{"compound": "AlLa3C", "space_group": "Pm-3m", "system": "geometry optimized at the r²SCAN level", "method": "LAK", "Sharvin conductance per unit area through the (001) plane [×10¹⁵ S/m²]": 0.169, "Sharvin conductance per unit area through the (110) plane [×10¹⁵ S/m²]": 0.165, "Sharvin conductance per unit area through the (111) plane [×10¹⁵ S/m²]": 0.168}
{"compound": "Ir3YB2", "space_group": "P6/mmm", "system": "geometry optimized at the r²SCAN level", "method": "r2SCAN + spin-orbit coupling", "Sharvin conductance per unit area through the (0001) plane [×10¹⁵ S/m²]": 0.632, "Sharvin conductance per unit area through the (10-10) plane [×10¹⁵ S/m²]": 0.318, "Sharvin conductance per unit area through the (11-20) plane [×10¹⁵ S/m²]": 0.318, "Sharvin conductance per unit area through the (10-11) plane [×10¹⁵ S/m²]": 0.570}
{"compound": "BaOs4Sb12", "space_group": "Im-3", "system": "r2SCAN structure", "method": "r2SCAN + spin-orbit coupling", "Sharvin conductance per unit area through the (001) plane [×10¹⁵ S/m²]": 0.185, "Sharvin conductance per unit area through the (110) plane [×10¹⁵ S/m²]": 0.193, "Sharvin conductance per unit area through the (111) plane [×10¹⁵ S/m²]": 0.198}
{"compound": "AuLu2", "space_group": "Pnma", "system": "at the r2SCAN equilibrium geometry, lattice constants ordered b < a < c", "method": "LAK", "Sharvin conductance per unit area through the (001) plane [×10¹⁵ S/m²]": 0.195, "Sharvin conductance per unit area through the (100) plane [×10¹⁵ S/m²]": 0.168, "Sharvin conductance per unit area through the (010) plane [×10¹⁵ S/m²]": 0.256, "Sharvin conductance per unit area through the (110) plane [×10¹⁵ S/m²]": 0.240, "Sharvin conductance per unit area through the (101) plane [×10¹⁵ S/m²]": 0.185, "Sharvin conductance per unit area through the (011) plane [×10¹⁵ S/m²]": 0.248}